Simulation summary

Within HSE06+D3(BJ)//r2SCAN+rVV10, the clean InP(110) surface with an adsorbed Mn_6 cluster (lowest-lying isomer found, unreacted with the support) (remark: the same calculation in r2SCAN+rVV10 missed its lab check; includes a change of depth between the clusters; a larger cell may hold a lower, longer shape; rests on an intact structure that is metastable against reacting with the surface; the program warned about an electronic state; the flat form isn't level) is found to have a reaction energy for dissociation into adsorbed fragments of 4 and 2 atoms of -0.18 eV. Zn_n (n = 6) on O-precovered Mo(110) (½ ML O in threefold hollows, 2×1 periodicity) (lowest-lying isomer found, unreacted with the support) was studied in r2SCAN+rVV10 (remark: this method missed its lab check; a larger cell may hold a lower, longer shape; rests on an intact structure that is metastable against reacting with the surface; the flat form isn't level), where its reaction energy for dissociation into adsorbed fragments of 4 and 2 atoms equals 0.48 eV.